Simulation summary

Crystal, Space group, Case, Method, Remark, Energy of substitution [eV]
VPt2Se4Te2, C2/m, "S substituting for Te, 1 in 6", SevenNet-l3i5 (machine-learned potential), doubtful: it includes the strain energy of another functional's geometry, -0.38
Cd3 Mg1 S4, P-4m2, "point defect Se_S (next to 2 Cd and 2 Mg), 1 out of 16", HSE06, doubtful: it includes the strain energy of another functional's geometry, 0.15
Hf4 S1 Se1, P-6m2, "point defect Mo_Hf (3-fold site), 1 out of 16", SevenNet-l3i5 (machine-learned potential), -, 1.69
Ca5 Ga1 Ge2, I4/mcm, "point defect Sn_Ga, 1 out of 4", r2SCAN, -, -1.29
In6 Pd1, P4/mmm, "point defect Sn_In (site 1 of 3), 1 out of 24", BEEF-vdW, doubtful: it includes the strain energy of another functional's geometry, 0.20
HfFe4Al8, I4/mmm, "Ga substituting for Al (12-fold site), 1 in 32", r2SCAN, doubtful, 0.28
vanadium aluminium carbide MAX phase, -, "point defect Mo_Al, 1 out of 8", r2SCAN+rVV10, doubtful: it includes the strain energy of another functional's geometry, 1.16
Pd7 Ta1, C2/m, "point defect Au_Pd (next to 8 Pd and 4 Ta), 1 out of 28", vdW-DF3-opt1, doubtful: it includes the strain energy of another functional's geometry, 0.61
Al3 Cu4 Ga1 Y2, C222, "point defect Ge_Al (4-fold site), 1 out of 9", HSE06, -, 0.00
Ag2 Al2 Co1, R3m, "point defect Pt_Co, 1 out of 7", LDA, doubtful: it includes the strain energy of another functional's geometry, -1.37
Mo3 Nb1 Se4 Te4, P3m1, "vanadium on the Mo site (next to 6 Se), 1 out of 9", rVV10, -, -0.12
Pt5NiAs, Pmmm, "P substituting for As, 1 in 4", PBEsol, -, -0.74
AlB2-type ZrB2, P6/mmm, "La substituting for Zr, 1 in 8", BLYP, doubtful: it includes the strain energy of another functional's geometry, 3.75
Ag1 Si1 Sr1, I-4m2, "point defect Zn_Ag, 1 out of 10", PBEsol, -, -0.16
Cu1 Ga1 Se4 Si1, I-4, "point defect Zn_Ga, 1 out of 5", mBEEF, doubtful: it includes the strain energy of another functional's geometry, 0.66
Ca6 O1 Sn2, Fm-3m, "point defect Pb_Sn, 1 out of 8", LDA, doubtful: it includes the strain energy of another functional's geometry, 0.21
strontium pyrotantalate, Cmcm, "point defect As_O (site 4 of 5), 1 out of 28", r2SCAN+D3(BJ), -, 6.64
Br4 K1 Pd1 Rb1, Pmmm, "point defect Ba_Rb, 1 out of 8", HSE06, -, -1.66
Ag1 F2 Na1, R-3m, "point defect Mg_Na, 1 out of 7", SevenNet-l3i5 (machine-learned potential), -, -2.48
Pb7 Se2 Te5, P-1, "point defect Bi_Pb (site 1 of 4), 1 out of 14", PBEsol, -, 0.85
Ca2IrSn8, P4/mmm, "Y substituting for Ca, 1 in 8", PBEsol, -, -0.16
PH4I, P4/nmm, "Mo substituting for P, 1 in 8", HSE06+D3(BJ), doubtful: it includes the strain energy of another functional's geometry, 4.21
Cu1 Ga4 Rh3, C2/m, "point defect Co_Rh (12-fold site), 1 out of 12", PBEsol, -, 0.78
Ge2ZrF8, C2/m, "O substituting for F (site 3 of 3), 1 in 32", HSE06, doubtful: it includes the strain energy of another functional's geometry, 2.30